[HSE06 hybrid DFT] ordered Sn0.25Ge0.75Br2 (R-3m, #166): calculated VBM–CBM gap = 2.64 eV
[r2SCAN meta-GGA] RuPd4Zn5 (Pmmm): elastic constant C11 = 247 GPa, elastic constant C12 = 152 GPa, elastic constant C13 = 118 GPa, elastic constant C22 = 186 GPa, elastic constant C23 = 153 GPa, elastic constant C33 = 233 GPa
[r2SCAN meta-GGA] ZrRuTe (F-43m, #216): per-atom electron population of the occupied Te(5p) states = 4.1, VBM-referenced center of mass of the occupied Te 5p partial DOS = -4.46 eV
[r2SCAN meta-GGA] PtCuAl3 (P21/m, #11): spectral extent of optical hyperbolicity = 0.00 eV, avg. Im ε_inter for λ from 800 to 2500 nm = 34
[r2SCAN meta-GGA] Ba5Os2O9Br2 (P63/mmc): per-atom electron population of the occupied Br(4p) states = 5.7, VBM-referenced center of mass of the occupied Br 4p partial DOS = -3.21 eV
[r2SCAN meta-GGA] Ti7GaN2 (Fm-3m, #225): nearest-neighbour Ti–N distance = 2.06 angstrom, nearest-neighbour Ti–Ga distance = 2.92 angstrom, nearest-neighbour Ti–Ti distance = 2.92 angstrom
[r2SCAN meta-GGA] SrCoNiSi2 (I-4m2, #119): average atomic basin volume of strontium from Bader analysis = 17.1 Å^3, average atomic basin volume of cobalt from Bader analysis = 14.9 Å^3, average atomic basin volume of nickel from Bader analysis = 15.0 Å^3, average atomic basin volume of silicon from Bader analysis = 18.3 Å^3
[r2SCAN meta-GGA] HfTcFeSb (F-43m): energy separation between the two highest valence bands = 0.00 eV